* adsorbate-free Co(0001), surface Co atom (bonded to 9 Co, and to N of the adsorbate; 0.1 Å above the adsorbate-free surface's top heavy atom; one of 3 alike) beside the adsorbed product of the step Ti(NMe2)4 → Ti(NMe2)3* + NMe2*, at a coverage of 1.19/nm²: r2SCAN ΔSCF on r2SCAN+rVV10 geometries (remark: its lab check passed, but had no case like this; its calibration, in a metal, may not carry over; the product may have lower forms; about the mean of a spin-split line) Co 2p3/2 binding energy (referenced to the Fermi level, calibrated to one measured line) 778.36 eV
* rutile TiO2 (space group P42/mnm), Pd on Ti's site, charge +2, spin 1, about Cs symmetry, nucleus: Pd with 6 O at 1.94 to 1.97 Å, part of the defect, 1.94 Å from the atom with the most spin: DD-PBE0 on HSE06 geometries (remark: a lower, rearranged state exists) Voronoi spin population of the atom 0.194 electrons
* RhCl(PF3)2 adsorbed on Rh(111) precovered with 23.5 B per nm², 1.57 nm² cell: optB88-vdW//rev-vdW-DF2 (remark: the same calculation in rev-vdW-DF2 missed its lab check on clean surfaces; the surface itself rearranges; a bond is so stretched that an adsorbate may be little more than its pieces; the layer rearranges into a higher form than its reference, and a lower one may exist; it may split as it lands; the layer has a lower arrangement that the search missed; the search may have missed a lower arrangement of the layer) adsorption energy, with more negative values meaning stronger binding -4.17 eV
* amorphous InGaZnO$_4$ with an amorphous Al$_2$O$_3$ overlayer, Zn atom (bonded to 4 O at 1.87 to 2.16 Å; 2.3 Å from the defect's centre; 0.8 Å into the amorphous InGaZnO4 from the interface) at an O vacancy (charge +2; 0.2 Å into the amorphous InGaZnO4 from the interface) in a stack: PBEsol ΔSCF on HSE06 geometries (remark: atoms' shifts narrowly missed their lab check; one small model of the interface; includes a wider rearrangement of the stack) zinc 2p binding energy minus its average over the interior of the amorphous InGaZnO$_4$ lacking the defect 0.51 eV, initial-state component of the Zn 2p binding-energy shift, referenced to the average peak position inside the pristine a-InGaZnO$_4$ 0.43 eV, core-hole screening part of the zinc 2p XPS peak shift from the mean position inside the defect-free amorphous InGaZnO$_4$ layer 0.08 eV
* amorphous Ga-Zn-O with Ga:Zn = 2:1, O atom (bonded to 1 Ga and 2 Zn; 3.18 Å from the defect) at an O vacancy (charge 0; the missing O was bonded to 3 Ga; nearest metals Ga at 1.4 Å, Ga at 1.9 Å, Ga at 2.7 Å, Zn at 3.2 Å and Ga at 3.5 Å): HSE06 on r2SCAN geometries (remark: such values missed their lab check; a learned potential made the glass) ¹⁷O quadrupole coupling C_Q (eQV_zz/h) 5.09 MHz
* tetragonal (P42/nmc) Hf0.25Zr0.75O2 with La on 6.25% of the cation sites and compensating vacancies on 1.56% of the O sites, stress-free, one quasi-random Zr23Hf7La2O63 cell: HSE06 on r2SCAN+rVV10 geometries (remark: not checked against measurements) ΔE$_{HOMO}$ relative to the polar Pca2_1 phase, aligned at the anions -0.07 eV, conduction band minimum relative to that of the polar Pca21 phase (aligned at the anions) 0.50 eV
* Si(001)-(2×1):Cl, reaction P(SiH3)3(g) + Cl* → P(SiH3)2* + SiH3Cl(g) (exchange with a surface group; the two bonds swap partners) at a surface Si atom, slab area 2.36 nm² per cell: r2SCAN+rVV10 (remark: its k-points omit Γ, so the gap may be too wide) pre-reaction HOMO level of the slab relative to E$_{vac}$ -6.36 eV, E$_{LUMO}$ − E$_{vac}$ of the slab before reaction -4.53 eV, highest occupied level of the slab relative to the vacuum level after the reaction and removal of any gaseous product -6.19 eV, energy of the slab's lowest unoccupied state relative to the vacuum level after reaction and removal of any gas-phase product -4.37 eV
* monoclinic HfO$_2$, W substituting for Hf paired with Sc substituting for Hf, charge 0, spin 1/2, about C1 symmetry, nucleus: Hf with 7 O at 2.04 to 2.29 Å, 3.39 Å from the atom with the most spin: HSE06 Voronoi spin population of the atom 0.007 electrons, N$_d$↑ − N$_d$↓ in the atom's PAW sphere 0.007 electrons
* a shorted capacitor of wurtzite Al0.67Sc0.33N (0001) between Ti-ended TiN(111) electrodes, 8 cation planes thick, ordered alloy with zigzag chains of the rarer cation, rock-salt TiN strained to fit the film, single domain, with 1/3 O added for each outermost cation at its top interface, polarized toward the top interface, planes counted from the interface that the polarization points away from: r2SCAN+rVV10 (remark: not checked against measurements; the electrode is strained by up to 5.6%) mean Bader charge per cation in cation plane 1 2.14 e, mean Bader charge per cation in cation plane 2 2.23 e, mean Bader charge per cation in cation plane 3 2.23 e, mean Bader charge per cation in cation plane 4 2.22 e, mean Bader charge per cation in cation plane 5 2.22 e, mean Bader charge per cation in cation plane 6 2.22 e
* C (space group Fd-3m), As on C's site next to interstitial H, net spin 0 μB at charge +2 and 1 μB at charge +1: HISS (remark: the pair isn't bound at some charges; such values missed their lab check) vertical photoluminescence energy for electron capture at charge +2 2.76 eV, vertical defect-to-conduction-band transition energy, initial charge +1 5.62 eV, classical (Franck-Condon) emission energy for radiative hole capture at charge +1 0.40 eV, vertical optical ionization energy, hole to the valence band, initial charge state +2 3.26 eV
* F-covered Ge(110) with one adatom bound to each topmost Ge, etch step (*Ge)GeF3 + *Ge-F → *Ge + *Ge + GeF4(g) (GeF4 leaving, with a neighbour's F; once the site has reacted with 2 F2), supercell cross-section 1.36 nm²: r2SCAN+rVV10 (remark: may include the relief of strain in an etched pit; other bonds change too) ΔE$_{ZPE}$ to the separated products -0.06 eV
* Si$_{0.5}$Ge$_{0.5}$(100) fully covered by OH–Si–Ge–H dimers, with the adsorbates on alternating sides of the row, etch step (*GeH)(*Si)2Si(OH) + HF(g) + HF(g) → (*GeH)(*Si)2SiF + HF(g) + H2O(g) (HF replacing OH, with a second HF as the proton's relay), initial d(Si–O) = 1.66 Å, d(Si–Si) = 2.35 and 2.36 Å, d(Si–Ge) = 2.47 Å at the reacting Si, 1.66 Å bond cleaved, 1.22 nm² supercell: HSE06-D3(BJ)//r2SCAN+rVV10 (remark: its k-points omit Γ, so the gap may be too wide; one random arrangement of the alloy) calculated pre-reaction bandgap of the thin slab with surface states 1.89 eV, E$_{HOMO}$ (slab, before reaction, vs. vacuum) -4.99 eV, vacuum-aligned LUMO level of the starting slab -3.10 eV, calculated thin-slab band gap including surface states at the transition state 1.85 eV, calculated E$_{LUMO}$ − E$_{HOMO}$ of the reacted thin slab (surface states counted, any gas product removed) 1.88 eV, highest occupied energy level of the slab relative to vacuum after the reaction step and removal of any gaseous product -5.26 eV
* non-crystalline In–Ga–Zn oxide with [In]:[Ga]:[Zn] = 1:3:2, O atom (bonded to 1 In, 1 Ga and 1 Zn; 3.25 Å from the defect) at an O vacancy (charge +2; the missing O was bonded to 2 Ga; nearest metals Ga at 1.6 Å, Ga at 2.7 Å, Zn at 2.8 Å, Ga at 3.1 Å and In at 3.5 Å): LAK on r2SCAN geometries (remark: such values missed their lab check; a learned potential made the glass; includes a lasting rearrangement of the glass) ¹⁷O quadrupole coupling C_Q (eQV_zz/h) 4.17 MHz
* one Ga atom on free-standing monolayer 1H-WS2 with two neighbouring empty S columns: r2SCAN+rVV10 (remark: not checked against measurements) activation energy for penetration of the sheet from the site where it lands 1.79 eV
* wurtzite BeO with Zn on 50% of the cation sites, stress-free, one quasi-random Be24Zn24O48 cell, lowest unconstrained path found for polarization reversal in 48 formula units: LDA (remark: not checked against measurements) switching barrier E$_b$ 59.0 meV per formula unit
* 3C-SiC (space group F$\bar{4}$3m, cubic), Au substituting for Si, 3C polytype, charge 0, spin 3/2, about Td symmetry, nucleus: Si with 4 C at 1.85 to 1.89 Å, 3.12 Å from the atom with the most spin, mean of 12 alike: HSE06 (remark: the isotropic part lacks core polarization) ²⁹Si isotropic hyperfine coupling constant 4.00 MHz, b(²⁹Si) (A∥ = a + 2b) -0.25 MHz
* GaN, interstitial N paired with Fe substituting for Ga, charge +2, spin 2, about C1 symmetry, nucleus: Fe with 5 N at 1.93 to 2.04 Å, part of the defect and with the most spin: HSE06 (remark: transition-metal guests' couplings missed their lab check; may be spin-contaminated; the orbital term is left out, and may be large) ⁵⁷Fe hyperfine principal value of smallest magnitude -7.04 MHz, intermediate-magnitude eigenvalue of the iron-57 hyperfine A-tensor -11.6 MHz, largest-magnitude principal value of the ⁵⁷Fe hyperfine tensor -14.9 MHz, core polarisation contribution to the ⁵⁷Fe Fermi contact coupling -31.1 MHz
* 3C-SiC (space group F-43m) doped with 1.5×10²¹ cm⁻³ V occupying 3.12% of the Si sites, regular array of uncharged dopant atoms, r2SCAN-optimized cell of the undoped host, site point group -42m, spin-orbit effects omitted: LAK on r2SCAN geometries (remark: not checked against measurements; another form is close in energy, and other methods may prefer it; one dopant per cell can't show mixed charge states) no. of free carriers per dopant (host conduction or valence band) 0.00
* H$_2$O* → OH* + H* step on an Ru(10$\bar{1}$5) slab with 1.2 chd per nm² already adsorbed, 1.69 nm² cell, chd: 1,3-cyclohexadiene: optB88-vdW//rev-vdW-DF2 (remark: not checked against measurements) reaction energy at infinite separation of the adsorbed species -0.82 eV
* adsorbate-free Cu(111), Al atom (in C2H6Al; bonded to 2 C, and to 3 Cu of the surface) of the adsorbed product of the step AlMe3 → AlMe2* + Me*, at a coverage of 1.14/nm²: RPBE ΔSCF on r2SCAN+rVV10 geometries (remark: its lab check passed, but had no case like this; its calibration, in a metal, may not carry over; the product may have lower forms) Al 2p3/2 binding energy (referenced to the Fermi level, calibrated to one measured line) 72.41 eV
* the first transition state in the aqueous cleavage of the Si-O bond of Si(OSiH3)(CH3)2-OSiH3 (a cluster model of a low-k organosilicate) by H2F3⁻, 3 further explicit waters, etchant at 1 mol/L, associative path; at this point: Si-F forms and 2 H transfers: B3LYP-D4/C-PCM interatomic distance r(Si-O) for the bond to the departing group 1.785 Å, magnitude of the imaginary frequency ν‡ 112 cm⁻¹, silicon–fluorine separation along the forming bond 2.178 Å, angle between the forming bond and the leaving-group bond 174 degrees
* the transition state of the gas-phase ligand exchange Al(C2H5)2Cl + Zn(C2H5)2 → Al(C2H5)3 + Zn(C2H5)Cl, singlet path: ωB97X-D3(BJ) interatomic distance R(Zn-Cl) of the incipient bond 4.21 Å, forming-bond Zn-Cl Mayer BO 0.00
* RuCl2(CO)3(ads) → RuCl(CO)3(ads) + Cl(ads) over Cl-precovered (5.1 per nm²) Ru/Si-terminated RuSi(110) of the CsCl type, supercell area of 0.97 nm²: rev-vdW-DF2 (remark: the surface itself rearranges; the layer rearranges into a higher form than its reference, and a lower one may exist) Ru-Cl bond length in the transition state (breaking bond) 3.15 Å, absolute value of the transition-state imaginary frequency, frozen slab 86 cm⁻¹, Bader charge on the adsorbate in the transition state (net) -0.62 e, ΔE$_{ZPE}$‡ for the forward reaction -0.02 eV
* gaseous c-C4F6, name: hexafluorocyclobutene: G0W0@ωB97X-D3(BJ)//ωB97X-D3(BJ) (remark: not checked against measurements) ionization energy of occupied level 13, counted from the highest, degenerate levels grouped 20.4 eV, ionization energy of occupied level 14, counted from the highest, degenerate levels grouped 20.4 eV, ionization energy of occupied level 15, counted from the highest, degenerate levels grouped 21.5 eV, ionization energy of occupied level 16, counted from the highest, degenerate levels grouped 23.7 eV, ionization energy of occupied level 17, counted from the highest, degenerate levels grouped 29.5 eV, ionization energy of occupied level 18, counted from the highest, degenerate levels grouped 38.4 eV
* silanol-terminated SiO$_2$ (α-cristobalite, (101) face) with 4.9 single ≡Si–OH sites per nm², O atom (in ClCrO2; bonded to Cr; accepting an H bond from O; one of 2 alike) of the adsorbed product of the step O-H* + CrO2Cl2 → O-CrO2Cl* + HCl, at a coverage of 0.61/nm²: r2SCAN ΔSCF on r2SCAN+rVV10 geometries (remark: its lab check passed, but had no case like this; the product may have lower forms; less sure, as electrons probably drifted into a level that the hole pulls down) O 1s core-level binding energy (CLBE, from the surface's pre-adsorption vacuum level, aligned to one measured peak) 537.80 eV, XPS chemical shift of O 1s from the substrate component -0.18 eV, final-state contribution to the O 1s core-level shift relative to the substrate peak -1.78 eV
* AlN with dual cation substitution by Zn (12.5%) and Sn (12.5%) in the layered-hexagonal (h-BN-type) phase, layers held planar, fully relaxed, single Al$_{36}$Zn$_6$Sn$_6$N$_{48}$ SQS: r2SCAN+rVV10 mean atomic charge of Al from Bader analysis 2.52 e, mean atomic charge of Sn from Bader analysis 2.17 e, mean atomic charge of Zn from Bader analysis 1.15 e, mean atomic charge of N from Bader analysis -2.30 e
* wurtzite ZnO doped with 25% Ca on the cation sites, (0001) film with ε$_{xx}$ = ε$_{yy}$ = +2% in the film plane, one Zn$_{36}$Ca$_{12}$O$_{48}$ SQS supercell, all dipoles reversed together via the layered hexagonal structure: LDA (remark: not checked against measurements) switching barrier E$_b$ 100.9 meV per formula unit, energy of the polarization-reversed state with respect to the starting state, for a fixed dopant arrangement 3.9 meV per formula unit, c-axis spontaneous polarization, half the polarization change on switching 62.0 μC/cm2
* amorphous In-Zn-O with In:Zn = 2:1, In atom (bonded to 5 O at 2.11 to 2.30 Å), no defects, quench #3: r2SCAN with semicore states (remark: such values missed their lab check, which had only other elements; a learned potential made the glass) ¹¹⁵In nuclear quadrupole coupling constant (C_Q) -93 MHz
* amorphous ZrO2 between TiN(001) electrodes with 5.2 more O per nm², O atom (bonded to 2 Zr at 1.96 to 2.11 Å with an angle of 120°; 1.4 Å from the defect's centre; 4.3 Å into the amorphous ZrO2 from the electrode's outer plane) at an O vacancy (4.1 Å into the amorphous ZrO2 from the electrode's outer plane) in a stack: PBEsol ΔSCF on r2SCAN geometries (remark: atoms' shifts narrowly missed their lab check; one small model of the interface; includes a wider rearrangement of the stack; atoms move off their sites; a lower structure may be missing; the oxide's binding energies are probably too high) O 1s BE (vs. E$_F$, calibrated to one measured line) 530.27 eV
* MgO, Nb substituting for Mg, charge +2, spin 1/2, about D4h symmetry, nucleus: Mg with 6 O at 2.05 to 2.15 Å, 3.04 Å from the atom with the most spin, mean of 4 alike: DD-PBE0 on HSE06 geometries (remark: the isotropic part lacks core polarization) ²⁵Mg Fermi contact term a$_{iso}$ -0.74 MHz, b(²⁵Mg) = (A∥ − a)/2 -0.14 MHz
* ZrSi$_2$ (space group Cmcm, orthorhombic), vacancy-assisted Au migration, replacing Zr, paired with a vacancy on the Zr sublattice, axis lengths c < a < b: r²SCAN net Bader charge of the Au atom in the transition state -1.35 e, magnetic moment of Au at the transition state 0 μ_B, saddle-point relaxation volume 9.7 Å³, shortest Au–Si separation in the transition-state geometry 2.34 Å, shortest Au–Zr separation in the transition-state geometry 2.88 Å
* baddeleyite (ZrO$_2$), C substituting for O paired with C substituting for O, charge -1, spin 1/2, on the O site with 4 Zr at a mean 2.21 Å and the O site with 3 Zr at a mean 2.09 Å, about C1 symmetry, nucleus: Zr with 5 O at 2.04 to 2.51 Å and 2 C at 2.14 to 2.18 Å, 2.18 Å from the atom with the most spin: DD-PBE0 on HSE06 geometries (remark: this charge is never the stable one) Voronoi spin population of the atom 0.018 electrons